Simulation summary

compound	system	theory	remark	result
non-crystalline In-Ga oxide of metal composition In:Ga = 1:1	O atom (bonded to 2 In and 2 Ga; 2.88 Å from the defect) at interstitial H (charge -1; as H on metal; nearest metals Ga at 1.6 Å, Ga at 2.0 Å, Ga at 2.8 Å, In at 3.2 Å and In at 3.2 Å)	LAK on r2SCAN geometries	such values missed their lab check; a learned potential made the glass; usually not the lowest form at this charge	quadrupole coupling C_Q of ¹⁷O 0.59 MHz
amorphous-phase InGaZnO4	O atom (bonded to 2 In and 2 Ga; 3.29 Å from the defect) at interstitial H (charge -1; as H on metal; nearest metals Ga at 1.8 Å, In at 2.0 Å, Ga at 2.9 Å, In at 2.9 Å and In at 3.0 Å)	HSE06 on r2SCAN geometries	such values missed their lab check; a learned potential made the glass; usually not the lowest form at this charge	quadrupole coupling C_Q of ¹⁷O 1.74 MHz
amorphous InGaZnO_x (In/Ga/Zn molar ratio 4/2/3)	O atom (bonded to 1 In and 2 Ga at 1.85 to 2.14 Å), defect-free, melt-quenched sample 6	HSE06 on r2SCAN geometries	such values missed their lab check; a learned potential made the glass	quadrupole coupling C_Q of ¹⁷O 5.09 MHz
amorphous-phase Ga2O3	O atom (bonded to 3 Ga; 2.97 Å from the defect) at an O vacancy holding one H (charge -1; as H on metal; the missing O was bonded to 3 Ga; nearest metals Ga at 1.6 Å, Ga at 1.6 Å, Ga at 2.1 Å, Ga at 3.3 Å and Ga at 3.4 Å)	LAK on r2SCAN geometries	such values missed their lab check; a learned potential made the glass; metals trap two of the electrons, and in HSE06 such forms are almost never as stable as charge +1	quadrupole coupling C_Q of ¹⁷O 5.40 MHz
non-crystalline Ga-Zn oxide of metal composition Ga:Zn = 2:1	O atom (bonded to 3 Ga; 2.97 Å from the defect) at interstitial H (charge -1; as H on metal; nearest metals Zn at 1.6 Å, Zn at 1.7 Å, Zn at 2.4 Å, Zn at 2.8 Å and Ga at 3.5 Å)	HSE06 on r2SCAN geometries	such values missed their lab check; a learned potential made the glass; usually not the lowest form at this charge; includes a lasting rearrangement of the glass	quadrupole coupling C_Q of ¹⁷O 5.18 MHz
non-crystalline Ga-Zn oxide of metal composition Ga:Zn = 1:5	O atom (bonded to 4 Zn; 3.12 Å from the defect) at interstitial H (charge +1; as a hydroxyl; nearest metals Zn at 2.4 Å, Zn at 2.5 Å, Zn at 2.5 Å, Zn at 2.6 Å and Zn at 2.6 Å)	r2SCAN	such values missed their lab check; a learned potential made the glass	quadrupole coupling C_Q of ¹⁷O -0.31 MHz; field-gradient asymmetry η 0.78
amorphous InGaZnO_x (In/Ga/Zn molar ratio 1/4/1)	O atom (bonded to 2 In and 1 Ga at 1.86 to 2.15 Å), defect-free, melt-quenched sample 1	HSE06 on r2SCAN geometries	such values missed their lab check; a learned potential made the glass	quadrupole coupling C_Q of ¹⁷O 5.29 MHz
amorphous In-Ga-Zn oxide (In:Ga:Zn = 2:1:2)	O atom (bonded to 1 Ga and 3 Zn; 2.97 Å from the defect) at an O vacancy (charge 0; the missing O was bonded to 2 In and 2 Zn; nearest metals Zn at 1.6 Å, Zn at 1.7 Å, In at 1.9 Å, In at 2.6 Å and Ga at 3.4 Å)	LAK on r2SCAN geometries	such values missed their lab check; a learned potential made the glass	quadrupole coupling C_Q of ¹⁷O 2.28 MHz
amorphous-phase In2O3	O atom (bonded to 4 In; 3.00 Å from the defect) at an O vacancy (charge 0; the missing O was bonded to 3 In; nearest metals In at 1.5 Å, In at 1.8 Å, In at 3.0 Å, In at 3.6 Å and In at 3.7 Å)	LAK on r2SCAN geometries	such values missed their lab check; a learned potential made the glass	quadrupole coupling C_Q of ¹⁷O -2.52 MHz
amorphous In-Ga-Zn oxide (In:Ga:Zn = 2:2:1)	O atom (bonded to 3 In and 1 Zn; to 3 In without the defect; 3.15 Å from the defect) at interstitial H (charge -1; as a hydroxyl; nearest metals Zn at 2.6 Å, In at 2.7 Å, In at 2.8 Å, In at 3.0 Å and Ga at 3.2 Å)	r2SCAN	such values missed their lab check; a learned potential made the glass; metals trap two of the electrons, and in HSE06 such forms are almost never as stable as charge +1; includes a lasting rearrangement of the glass	quadrupole coupling C_Q of ¹⁷O -2.87 MHz; field-gradient asymmetry η 0.82
amorphous In-Ga-Zn oxide (In:Ga:Zn = 3:1:1)	O atom (bonded to 4 In at 2.14 to 2.21 Å), defect-free, quenched sample 4	HSE06 on r2SCAN geometries	such values missed their lab check; a learned potential made the glass	quadrupole coupling C_Q of ¹⁷O 2.24 MHz
amorphous InGaZnO_x (In/Ga/Zn molar ratio 1/3/2)	O atom (bonded to 2 Ga and 1 Zn; 3.60 Å from the defect) at an O vacancy (charge +2; the missing O was bonded to 2 In and 1 Zn; nearest metals In at 2.2 Å, In at 2.5 Å, Zn at 2.7 Å, Ga at 3.4 Å and Ga at 3.5 Å)	HSE06 on r2SCAN geometries	such values missed their lab check; a learned potential made the glass; includes a lasting rearrangement of the glass	quadrupole coupling C_Q of ¹⁷O 6.11 MHz
amorphous InGaZnO_x (In/Ga/Zn molar ratio 3/1/2)	O atom (bonded to 3 In and 1 Zn; 2.76 Å from the defect) at an O vacancy holding one H (charge +1; as H on metal; the missing O was bonded to 3 In and 1 Zn; nearest metals Zn at 1.8 Å, In at 2.1 Å, In at 2.5 Å, In at 2.6 Å and Zn at 3.6 Å)	HSE06 on r2SCAN geometries	such values missed their lab check; a learned potential made the glass; the sign means little, as η is near 1	quadrupole coupling C_Q of ¹⁷O -1.94 MHz
non-crystalline Ga-Zn oxide of metal composition Ga:Zn = 1:1	O atom (bonded to 2 Ga and 1 Zn; 3.69 Å from the defect) at an O vacancy holding two H (charge +2; as one H on metal and a hydroxyl; the missing O was bonded to 2 Ga and 2 Zn; nearest metals Ga at 1.8 Å, Zn at 2.6 Å, Zn at 2.9 Å, Ga at 3.0 Å and Zn at 3.1 Å)	HSE06 on r2SCAN geometries	such values missed their lab check; a learned potential made the glass	quadrupole coupling C_Q of ¹⁷O 6.76 MHz
non-crystalline In-Zn oxide of metal composition In:Zn = 1:3	O atom (bonded to 4 Zn; 3.55 Å from the defect) at an O vacancy (charge +2; the missing O was bonded to 2 In and 2 Zn; nearest metals In at 2.2 Å, Zn at 2.5 Å, Zn at 2.5 Å, In at 2.7 Å and In at 3.2 Å)	HSE06 on r2SCAN geometries	such values missed their lab check; a learned potential made the glass	quadrupole coupling C_Q of ¹⁷O 5.22 MHz
amorphous In-Ga-Zn oxide (In:Ga:Zn = 2:1:1)	O atom (bonded to 2 In and 2 Zn; 3.80 Å from the defect) at an O vacancy (charge 0; the missing O was bonded to 4 In; nearest metals In at 1.7 Å, In at 1.9 Å, In at 2.4 Å, In at 2.7 Å and In at 3.6 Å)	HSE06 on r2SCAN geometries	such values missed their lab check; a learned potential made the glass	quadrupole coupling C_Q of ¹⁷O -2.90 MHz